Q: What does GGA-PBEsol give for a slab model of the (100) surface of Fe₂Pd₈Ag (≈13-Å-thick layer with the outermost Fe substituted by Ni, indices in the ordered crystal's lattice basis)?
A: The density of states within about 0.2 eV of the Fermi level is 1.106 states/eV per atom, the spin polarisation near the Fermi level is -45.71 % and the largest spin moment on one atom is 3.268 μB.